Relaxed structures from a DFT study of these cases:
- P on Si's site with added H near the interface of Si3N4 on Si(001)
- P on Si's site near the interface of Si3N4 on Si(001)

They can include metastable forms and reference structures, such as a clean host or a free molecule. Learned potentials proposed many of the starting structures, and made any amorphous part.

A periodic cell (H18N72PSi162, charge +1), relaxed in r2SCAN:
253
Lattice="11.5491 0 0 0 11.5491 0 0.5542 0.4135 28.1478" pbc="T T T"
N 6.852 3.53 0.032
Si 6.575 8.951 0.041
N 11.397 5.037 0.109
N 6.566 10.638 0.13
H 0.076 6.01 0.276
N 4.032 3.952 0.471
N 4.158 0.225 0.569
Si 9.72 0.454 0.803
Si 9.74 8.464 0.949
Si 9.919 4.548 0.988
Si 2.475 3.47 1.15
Si 5.634 3.796 1.219
Si 2.55 11.52 1.233
Si 2.817 7.71 1.322
Si 5.643 11.408 1.413
Si 5.216 7.823 1.538
Si 9.966 2.357 2.227
Si 2.119 5.655 2.352
Si 9.765 6.381 2.38
Si 5.882 5.798 2.516
Si 9.637 10.185 2.479
Si 5.986 1.907 2.579
Si 2.162 9.622 2.564
Si 2.264 1.801 2.703
Si 5.71 9.662 2.927
Si 8.03 2.137 3.729
Si 0.175 6.029 3.708
Si 0.197 2.122 3.795
Si 7.87 6.026 3.78
Si 0.099 9.849 3.765
Si 3.961 5.746 3.894
Si 7.824 9.813 3.945
Si 4.14 1.906 4.059
Si 3.832 9.7 4.216
Si 7.921 4.048 5.126
Si 0.172 4.08 5.12
Si 0.161 0.185 5.189
Si 7.886 0.233 5.221
Si 0.157 7.893 5.151
Si 4.038 3.899 5.309
Si 3.939 7.668 5.326
Si 7.842 7.856 5.251
Si 3.993 0.086 5.487
Si 9.817 4.016 6.53
Si 9.804 0.128 6.592
Si 2.052 3.992 6.572
Si 6.01 3.989 6.574
Si 2.01 7.803 6.622
Si 5.92 7.794 6.611
Si 9.797 7.815 6.565
Si 5.999 0.136 6.676
Si 2.003 0.155 6.686
Si 9.807 2.089 7.911
Si 2.025 2.102 7.982
Si 5.958 2.088 7.978
Si 2.039 5.887 7.973
Si 5.956 5.885 7.979
Si 9.793 5.903 7.957
Si 2.053 9.723 7.98
Si 5.955 9.712 7.98
Si 9.793 9.724 7.958
Si 3.985 2.088 9.296
Si 7.9 2.062 9.296
Si 3.991 5.9 9.302
Si 7.869 5.887 9.348
Si 4.002 9.722 9.313
Si 7.867 9.687 9.344
Si 11.678 2.082 9.351
Si 11.695 5.875 9.354
Si 11.704 9.693 9.359
Si 3.99 11.673 10.611
Si 7.877 11.666 10.621
Si 11.706 11.662 10.644
Si 3.975 3.998 10.682
Si 7.872 3.951 10.698
Si 11.7 3.986 10.745
Si 3.994 7.794 10.709
Si 7.851 7.782 10.761
Si 11.706 7.765 10.757
Si 5.923 11.709 11.933
Si 5.907 3.945 12.014
Si 9.789 11.605 11.984
Si 2.086 11.669 11.993
Si 2.089 3.991 12.107
Si 9.777 3.959 12.084
Si 9.78 7.744 12.125
Si 2.098 7.764 12.134
Si 5.886 7.778 12.121
Si 9.798 1.966 13.314
Si 5.929 9.836 13.318
Si 2.119 2.017 13.385
Si 5.838 2.024 13.365
Si 9.793 9.716 13.4
Si 2.028 9.766 13.383
Si 5.925 5.781 13.473
Si 9.752 5.827 13.531
Si 2.106 5.853 13.594
Si 7.827 1.969 14.551
Si 11.729 1.914 14.66
Si 7.835 9.711 14.689
Si 3.979 9.95 14.654
Si 11.694 9.685 14.819
Si 3.959 2.053 14.873
Si 7.799 5.776 14.907
Si 11.671 5.809 14.92
Si 4.089 5.69 14.979
Si 4.494 7.955 15.698
Si 7.798 11.681 15.95
Si 7.861 3.698 16.091
Si 11.692 3.737 16.087
Si 7.764 7.819 16.109
Si 11.499 7.781 16.223
Si 11.611 11.643 16.155
Si 3.893 11.706 16.309
Si 4.016 3.727 16.597
Si 2.832 7.816 17.103
H 9.57 9.781 17.077
Si 9.62 0.689 17.337
Si 9.791 3.155 17.313
N 1.186 7.833 17.448
Si 9.589 8.311 17.387
Si 6.012 8.427 17.5
Si 5.995 11.647 17.463
Si 6.193 3.181 17.682
Si 1.801 3.388 17.715
P 1.824 11.778 17.692
N 6.059 10.051 18.197
N 6.29 1.51 18.498
N 1.563 1.744 18.501
N 3.279 7.568 18.639
N 5.976 7.339 18.849
N 9.827 4.046 18.874
N 1.36 4.614 18.905
H 6.741 6.676 18.875
N 6.678 4.31 18.96
H 6.732 10.004 18.972
Si 1.485 7.639 19.206
N 4.107 5.145 19.448
N 11.195 10.019 19.373
Si 9.917 11.199 19.437
Si 4.493 6.84 19.534
H 11.39 7.604 19.503
Si 8.257 4.083 19.688
Si 10.02 8.669 19.66
Si 11.357 4.359 19.757
Si 1.238 10.412 19.777
Si 0.731 1.488 20.103
N 10.64 0.956 20.23
Si 5.405 4.31 20.225
Si 2.499 5.089 20.195
N 1.97 9.014 20.209
N 8.859 10.077 20.17
Si 6.451 1.7 20.256
H 10 1.714 20.445
N 1.78 6.593 20.548
N 7.866 2.632 20.629
N 5.137 2.725 20.724
N 0.508 3.041 20.654
H 4.011 10.356 20.879
N 1.578 11.699 20.866
N 9.29 7.779 21.002
N 8.411 5.071 21.098
H 6.137 8.681 21.07
N 4.233 7.244 21.235
N 10.987 5.166 21.273
Si 2.642 7.901 21.353
N 6.033 0.601 21.542
Si 8.374 9.231 21.596
N 5.773 5.134 21.701
H 6.558 5.773 21.697
Si 9.605 6.198 21.698
N 6.642 9.276 21.722
N 3.022 4.546 21.785
N 4.002 10.496 21.89
Si 8.323 3.616 22.011
Si 11.263 3.583 22.053
Si 4.923 1.838 22.191
Si 4.284 5.784 22.243
Si 5.725 10.612 22.309
Si 2.684 11.59 22.263
N 3.203 1.683 22.364
N 9.818 2.834 22.39
H 11.533 8.876 22.537
Si 2.518 3.22 22.805
H 11.026 11.623 22.801
N 2.356 8.218 22.948
N 11.28 8.008 22.997
N 0.842 3.108 23.205
N 8.965 9.556 23.244
N 9.302 6.428 23.437
N 8.001 3.824 23.717
N 5.464 2.066 23.84
Si 1.119 7.494 23.827
Si 9.815 8.101 23.836
N 2.12 10.928 23.799
N 10.901 11.546 23.81
N 8.244 0.973 23.865
Si 9.131 2.44 23.911
N 4.216 6.025 23.942
N 6.073 10.855 24.014
N 1.38 5.86 24.06
H 4.425 7.944 24.212
Si 2.675 9.312 24.229
Si 9.237 11.097 24.182
N 3.11 3.603 24.348
Si 6.611 0.91 24.463
Si 8.398 5.34 24.495
H 0.603 5.376 24.505
N 4.299 8.869 24.618
Si 12.011 2.8 24.829
Si 2.826 5.268 24.758
Si 0.807 11.59 24.775
N 7.051 6.318 24.898
Si 5.495 5.68 25.035
N 10.309 2.545 25.069
Si 4.468 2.837 25.072
N 1.422 8.491 25.228
Si 5.554 9.787 25.275
N 1.304 1.534 25.529
N 10.121 8.417 25.548
N 5.237 4.177 25.8
N 11.963 4.146 25.884
N 8.823 10.854 25.86
N 9.117 4.892 26.026
N 11.911 10.74 26.137
N 6.588 1.025 26.204
Si 11.696 9.057 26.223
N 3.93 1.761 26.311
Si 10.331 3.752 26.253
N 6.994 8.853 26.282
Si 8.838 9.239 26.351
N 2.812 5.38 26.498
Si 6.782 7.094 26.458
N 4.745 10.595 26.509
N 5.198 6.555 26.585
Si 2.311 1.743 26.942
Si 8.011 0.397 27.043
Si 5.037 0.651 26.994
H 4.02 10.062 26.971
Si 4.442 5.097 27.084
Si 1.419 4.607 27.165
H 10.315 3.262 27.631
Si 8.579 5.082 27.693
N 7.797 6.588 27.704
Si 12.01 11.082 27.819
N 9.045 1.338 27.909
N 2.055 3.206 27.935
H 2.986 8.293 28.039
N 11.627 9.248 28
N 2.043 11.902 27.988
H 7.748 2.977 28.123
H 8.402 7.311 28.083
N 8.859 9.005 28.058

A periodic cell (H18N72PSi162, charge +1), relaxed in r2SCAN:
253
Lattice="11.5491 0 0 0 11.5491 0 0.5542 0.4135 28.1478" pbc="T T T"
N 6.847 3.539 0.02
Si 6.56 8.964 0.05
N 11.389 5.054 0.096
N 6.549 10.651 0.124
H 0.079 6.022 0.275
N 4.028 3.962 0.453
N 4.15 0.246 0.571
Si 9.708 0.461 0.81
Si 9.914 4.564 0.982
Si 9.722 8.469 0.964
Si 2.473 3.483 1.143
Si 5.63 3.807 1.208
Si 2.544 11.534 1.237
Si 2.82 7.724 1.327
Si 5.637 11.424 1.413
Si 5.215 7.832 1.547
Si 9.97 2.368 2.223
Si 2.127 5.666 2.349
Si 9.768 6.389 2.383
Si 5.888 5.805 2.512
Si 9.636 10.194 2.489
Si 5.992 1.921 2.573
Si 2.17 9.636 2.573
Si 2.273 1.815 2.7
Si 5.719 9.677 2.929
Si 8.039 2.145 3.725
Si 0.187 6.039 3.704
Si 0.208 2.13 3.788
Si 7.877 6.031 3.779
Si 0.106 9.858 3.77
Si 3.973 5.754 3.892
Si 7.83 9.822 3.957
Si 4.152 1.913 4.056
Si 3.846 9.711 4.224
Si 0.2 4.085 5.109
Si 7.942 4.055 5.122
Si 0.181 0.197 5.191
Si 7.906 0.244 5.225
Si 0.177 7.898 5.153
Si 4.063 3.905 5.304
Si 3.962 7.674 5.328
Si 7.861 7.858 5.254
Si 4.02 0.098 5.493
Si 9.85 4.018 6.512
Si 9.827 0.139 6.596
Si 2.08 3.995 6.564
Si 6.036 3.997 6.567
Si 2.034 7.805 6.623
Si 5.944 7.795 6.618
Si 9.82 7.813 6.567
Si 6.029 0.149 6.688
Si 2.029 0.164 6.688
Si 9.845 2.108 7.909
Si 9.836 5.887 7.947
Si 2.064 2.112 7.983
Si 6.002 2.109 7.984
Si 2.076 5.884 7.969
Si 5.991 5.883 7.983
Si 2.088 9.727 7.977
Si 5.993 9.717 7.982
Si 9.828 9.727 7.953
Si 4.032 2.102 9.295
Si 7.949 2.099 9.306
Si 11.717 2.096 9.348
Si 4.026 5.893 9.306
Si 7.92 5.86 9.334
Si 4.039 9.722 9.31
Si 7.911 9.685 9.345
Si 0.188 5.867 9.351
Si 0.19 9.692 9.355
Si 4.047 11.682 10.595
Si 7.933 11.69 10.592
Si 11.751 11.67 10.626
Si 4.019 3.997 10.702
Si 7.931 7.745 10.727
Si 0.212 7.758 10.747
Si 4.046 7.79 10.703
Si 7.911 3.968 10.756
Si 11.748 3.989 10.759
Si 5.993 11.708 11.904
Si 9.836 11.63 11.964
Si 2.138 11.685 11.961
Si 5.924 3.94 12.076
Si 2.136 3.986 12.131
Si 9.847 3.998 12.128
Si 5.98 7.715 12.062
Si 9.846 7.733 12.122
Si 2.147 7.761 12.128
Si 6.122 9.768 13.178
Si 9.828 1.98 13.315
Si 2.148 9.791 13.333
Si 2.146 1.997 13.401
Si 5.834 1.978 13.395
Si 9.867 9.729 13.352
Si 5.944 5.796 13.53
Si 2.183 5.853 13.606
Si 9.861 5.868 13.61
Si 4.214 9.82 14.44
Si 7.848 1.96 14.542
Si 11.749 1.961 14.679
Si 7.939 9.686 14.667
Si 11.775 9.779 14.726
Si 3.939 1.912 14.941
Si 7.86 5.78 14.911
Si 11.825 5.899 15.018
Si 4.098 5.739 15.067
Si 4.37 8.007 15.816
Si 7.842 11.663 15.92
Si 7.862 3.69 16.08
Si 11.721 3.762 16.136
Si 7.895 7.806 16.121
Si 11.546 11.665 16.142
Si 0.392 8.007 16.238
Si 4.078 11.387 16.178
Si 3.998 3.659 16.596
Si 2.644 8.726 17.105
H 9.641 9.764 17.166
Si 9.595 0.674 17.344
Si 9.781 3.147 17.308
Si 9.826 8.278 17.325
N 2.819 10.617 17.263
Si 6.056 8.446 17.446
Si 6.07 11.603 17.424
Si 6.171 3.157 17.653
Si 1.807 3.278 17.758
P 1.504 11.523 17.884
N 6.159 10.035 18.2
N 2.977 7.605 18.422
N 6.279 1.491 18.469
N 1.563 1.574 18.561
H 6.439 6.512 18.703
N 5.813 7.314 18.736
H 11.771 7.383 18.685
N 9.785 4.028 18.874
N 6.635 4.314 18.93
N 1.337 4.533 18.941
H 6.853 9.99 18.958
Si 1.516 7.559 19.338
N 4.022 5.178 19.403
Si 4.287 6.899 19.371
Si 9.808 11.16 19.464
Si 9.711 8.7 19.649
N 11.017 9.876 19.575
Si 8.208 4.076 19.678
Si 11.312 4.305 19.755
Si 1.045 10.344 19.928
N 8.625 10.07 20.135
Si 0.671 1.41 20.16
Si 6.399 1.694 20.225
Si 5.344 4.332 20.171
Si 2.459 5.043 20.214
N 10.559 0.891 20.269
N 1.871 8.975 20.303
H 9.935 1.676 20.441
N 7.813 2.627 20.62
N 5.088 2.735 20.685
N 0.433 2.978 20.658
N 1.766 6.549 20.654
H 3.955 10.389 20.894
N 9.189 7.764 21.008
N 1.444 11.629 21.007
N 8.374 5.058 21.091
N 4.194 7.271 21.145
H 6.018 8.634 21.163
N 10.951 5.145 21.26
Si 2.627 7.9 21.427
N 5.973 0.595 21.519
N 5.746 5.146 21.644
H 6.513 5.805 21.594
Si 8.263 9.218 21.64
Si 9.56 6.175 21.693
N 3.025 4.508 21.775
N 6.545 9.237 21.794
N 3.944 10.487 21.911
Si 8.273 3.606 22.005
Si 11.219 3.562 22.055
Si 4.878 1.845 22.163
Si 4.268 5.796 22.191
Si 5.661 10.619 22.325
Si 2.633 11.572 22.319
N 3.16 1.669 22.355
N 9.77 2.825 22.389
H 11.52 8.897 22.552
Si 2.488 3.208 22.806
H 11.016 11.611 22.815
N 11.265 8.023 22.999
N 2.359 8.208 23.014
N 0.81 3.108 23.203
N 8.931 9.561 23.239
N 9.287 6.431 23.428
N 7.966 3.831 23.715
N 5.43 2.073 23.817
Si 9.795 8.105 23.835
N 10.878 11.539 23.822
N 8.213 0.977 23.861
Si 9.095 2.448 23.914
N 4.205 6.025 23.899
Si 1.09 7.495 23.855
N 2.105 10.918 23.864
N 1.356 5.857 24.05
N 6.033 10.87 24.022
H 4.416 7.956 24.228
Si 9.21 11.107 24.186
N 3.079 3.601 24.344
Si 2.655 9.305 24.297
Si 6.578 0.924 24.459
Si 8.374 5.346 24.49
H 0.59 5.362 24.502
Si 2.813 5.272 24.736
N 4.284 8.866 24.661
Si 11.985 2.802 24.831
Si 0.775 11.589 24.803
N 7.034 6.334 24.883
Si 5.478 5.692 25.008
N 10.28 2.553 25.065
Si 4.446 2.844 25.06
N 1.388 8.479 25.267
Si 5.539 9.799 25.293
N 1.275 1.538 25.539
N 10.091 8.425 25.547
N 5.219 4.188 25.774
N 11.942 4.149 25.882
N 8.795 10.862 25.858
N 9.1 4.906 26.017
N 6.57 1.046 26.2
Si 10.308 3.761 26.25
Si 11.662 9.06 26.249
N 11.873 10.743 26.16
N 3.911 1.772 26.306
N 6.974 8.864 26.283
Si 6.761 7.103 26.447
Si 8.812 9.249 26.356
N 2.799 5.386 26.477
N 4.729 10.612 26.521
N 5.177 6.564 26.561
Si 2.294 1.752 26.945
Si 7.993 0.411 27.041
Si 5.022 0.67 26.997
H 4.031 10.071 27.014
Si 4.429 5.104 27.065
Si 1.407 4.617 27.155
H 10.284 3.273 27.626
Si 8.569 5.097 27.687
N 7.777 6.598 27.691
Si 11.996 11.087 27.84
N 9.036 1.341 27.908
N 2.045 3.219 27.932
H 2.994 8.311 28.042
N 11.611 9.247 28.02
N 2.031 11.91 27.994
H 7.748 2.987 28.117
H 8.371 7.324 28.082
N 8.843 9.015 28.062

A periodic cell (H18N72PSi162, net moment 1 μB), relaxed in r2SCAN:
253
Lattice="11.5491 0 0 0 11.5491 0 0.5542 0.4135 28.1478" pbc="T T T"
N 6.844 3.526 0.025
Si 6.556 8.947 0.044
N 11.387 5.023 0.079
N 6.553 10.634 0.127
H 0.08 5.994 0.24
N 4.023 3.935 0.458
N 4.152 0.225 0.573
Si 9.707 0.451 0.799
Si 9.915 4.551 0.978
Si 9.711 8.457 0.975
Si 2.465 3.463 1.139
Si 5.625 3.798 1.21
Si 2.544 11.522 1.239
Si 2.812 7.727 1.33
Si 5.641 11.414 1.412
Si 5.207 7.834 1.55
Si 9.965 2.365 2.217
Si 2.12 5.666 2.343
Si 9.766 6.383 2.378
Si 5.88 5.806 2.508
Si 9.627 10.2 2.485
Si 5.987 1.919 2.575
Si 2.164 9.64 2.58
Si 2.265 1.81 2.704
Si 5.715 9.68 2.932
Si 8.033 2.164 3.723
Si 0.183 6.059 3.702
Si 0.201 2.151 3.789
Si 7.87 6.049 3.772
Si 0.099 9.885 3.769
Si 3.963 5.774 3.889
Si 7.824 9.848 3.957
Si 4.144 1.935 4.056
Si 3.841 9.737 4.225
Si 0.189 4.112 5.111
Si 7.933 4.08 5.118
Si 0.172 7.928 5.145
Si 0.17 0.227 5.194
Si 7.897 0.273 5.226
Si 7.856 7.886 5.244
Si 4.052 3.932 5.304
Si 3.955 7.702 5.323
Si 4.009 0.127 5.495
Si 9.836 4.063 6.515
Si 9.816 0.186 6.599
Si 2.07 4.037 6.567
Si 6.027 4.037 6.564
Si 2.028 7.849 6.619
Si 5.938 7.841 6.606
Si 9.815 7.862 6.556
Si 2.019 0.208 6.69
Si 6.019 0.193 6.686
Si 9.825 2.158 7.916
Si 9.826 5.95 7.938
Si 9.819 9.776 7.948
Si 2.051 2.159 7.989
Si 5.99 2.154 7.984
Si 2.069 5.936 7.969
Si 5.983 5.936 7.968
Si 2.079 9.773 7.977
Si 5.985 9.764 7.976
Si 4.022 2.163 9.297
Si 7.927 2.16 9.318
Si 7.908 5.95 9.32
Si 11.723 5.937 9.342
Si 4.027 5.962 9.298
Si 4.033 9.783 9.307
Si 7.902 9.752 9.337
Si 11.699 2.16 9.351
Si 11.729 9.754 9.352
Si 4.036 0.194 10.597
Si 7.915 0.196 10.603
Si 11.733 0.185 10.627
Si 4.021 4.072 10.692
Si 7.903 4.068 10.728
Si 11.733 4.067 10.75
Si 7.907 7.832 10.732
Si 11.743 7.827 10.745
Si 4.041 7.86 10.703
Si 5.974 0.233 11.918
Si 2.122 0.22 11.957
Si 9.821 11.687 11.973
Si 2.13 4.089 12.103
Si 5.938 4.078 12.059
Si 9.822 4.077 12.109
Si 2.137 7.84 12.114
Si 5.962 7.84 12.088
Si 9.822 7.804 12.117
Si 5.909 2.113 13.337
Si 9.833 2.063 13.29
Si 2.099 9.866 13.318
Si 6.042 9.881 13.265
Si 2.165 2.112 13.361
Si 9.827 9.782 13.369
Si 5.92 5.931 13.545
Si 2.168 5.947 13.598
Si 9.83 5.937 13.598
Si 4.096 10 14.52
Si 7.885 2.007 14.558
Si 11.757 2.051 14.624
Si 7.906 9.771 14.708
Si 11.748 9.807 14.725
Si 4.039 2.205 14.808
Si 7.838 5.854 14.92
Si 11.793 5.947 14.987
Si 4.072 5.954 15.087
Si 4.158 8.24 15.965
Si 7.938 11.737 16.002
Si 7.893 3.745 16.079
Si 11.765 3.832 16.118
Si 7.797 7.876 16.144
Si 11.688 11.746 16.06
Si 4.059 11.778 16.07
Si 11.865 8.006 16.243
Si 4.045 3.885 16.539
H 9.627 9.792 17.168
P 2.078 0.288 17.318
Si 9.826 3.184 17.283
Si 9.765 8.3 17.303
Si 9.786 0.724 17.434
Si 2.387 8.733 17.374
Si 6.054 11.701 17.407
Si 5.937 8.538 17.472
Si 6.188 3.238 17.642
Si 1.936 3.317 17.666
N 2.015 1.664 18.165
N 6.086 10.136 18.198
N 2.102 10.366 18.234
N 6.275 1.562 18.458
N 2.809 7.466 18.506
N 5.683 7.38 18.741
H 6.405 6.667 18.807
H 11.625 7.184 18.829
N 9.784 4.035 18.854
H 6.822 10.087 18.919
N 6.656 4.34 18.956
N 1.366 4.405 18.986
N 4.027 5.119 19.432
Si 4.198 6.85 19.4
Si 1.379 7.368 19.488
N 11.071 9.884 19.499
Si 9.789 8.662 19.611
Si 9.828 11.123 19.581
Si 8.23 4.065 19.687
Si 11.319 4.162 19.733
Si 1.19 10.221 19.783
N 8.631 9.948 20.068
Si 6.403 1.69 20.222
Si 5.367 4.305 20.19
Si 2.475 4.913 20.249
Si 11.876 1.093 20.323
N 1.674 8.777 20.463
N 7.809 2.622 20.635
N 11.825 2.749 20.594
N 5.097 2.71 20.709
N 1.748 6.368 20.771
N 10.302 0.559 20.875
H 3.97 10.284 20.883
N 9.288 7.71 20.993
N 1.484 11.491 20.953
N 8.396 5.04 21.106
H 6.071 8.639 21.072
H 9.697 1.332 21.154
N 10.978 5.02 21.244
N 4.155 7.19 21.176
N 5.98 0.55 21.499
Si 2.575 7.769 21.495
H 6.503 5.807 21.608
Si 8.305 9.151 21.601
N 5.771 5.109 21.669
Si 9.623 6.116 21.688
N 3.064 4.384 21.802
N 6.58 9.181 21.77
N 3.967 10.402 21.898
Si 11.205 3.451 22.023
Si 8.251 3.598 22.025
Si 4.874 1.785 22.156
Si 4.269 5.717 22.205
Si 5.683 10.562 22.299
Si 2.636 11.469 22.289
N 3.166 1.57 22.371
N 9.735 2.81 22.436
H 11.566 8.786 22.494
Si 2.495 3.102 22.821
H 10.992 11.51 22.819
N 11.293 7.97 23.031
N 2.391 8.106 23.087
N 0.802 3.008 23.178
N 8.943 9.513 23.224
N 9.308 6.386 23.428
N 7.935 3.805 23.743
N 5.429 2.023 23.815
Si 9.81 8.068 23.829
N 10.883 11.486 23.836
N 8.207 0.935 23.866
Si 9.062 2.419 23.943
N 4.208 5.949 23.911
Si 1.096 7.43 23.907
N 2.111 10.841 23.866
N 6.037 10.815 24.008
N 1.354 5.787 24.059
H 4.432 7.914 24.238
Si 9.215 11.063 24.177
Si 2.661 9.238 24.328
Si 6.572 0.872 24.448
N 3.063 3.526 24.363
H 0.584 5.274 24.48
Si 8.381 5.321 24.491
Si 2.813 5.202 24.733
N 4.292 8.808 24.7
Si 11.969 2.736 24.819
Si 0.785 11.527 24.797
N 7.037 6.305 24.888
Si 5.487 5.638 25.012
N 10.263 2.504 25.084
Si 4.449 2.79 25.06
N 1.393 8.414 25.318
Si 5.546 9.76 25.292
N 1.271 1.484 25.537
N 10.091 8.387 25.554
N 5.222 4.135 25.781
N 11.943 4.087 25.874
N 8.796 10.825 25.857
N 9.108 4.879 26.023
N 6.566 1.003 26.192
N 11.888 10.696 26.168
N 3.91 1.727 26.31
Si 10.31 3.724 26.252
N 6.974 8.833 26.29
Si 11.66 9.018 26.267
Si 6.758 7.071 26.449
Si 8.814 9.215 26.356
N 2.8 5.337 26.475
N 4.74 10.573 26.528
N 5.182 6.514 26.567
Si 2.291 1.714 26.938
Si 5.024 0.632 26.999
H 4.027 10.034 27.001
Si 7.996 11.931 27.031
Si 1.404 4.573 27.143
Si 4.428 5.059 27.062
H 10.291 3.264 27.64
Si 8.572 5.077 27.687
N 7.778 6.577 27.696
Si 11.996 11.059 27.841
N 9.033 1.323 27.896
N 2.042 3.182 27.932
H 2.986 8.327 28.047
N 11.604 9.223 28.04
N 2.031 11.882 28
H 7.737 2.971 28.118
H 8.373 7.306 28.078
N 8.838 8.993 28.067
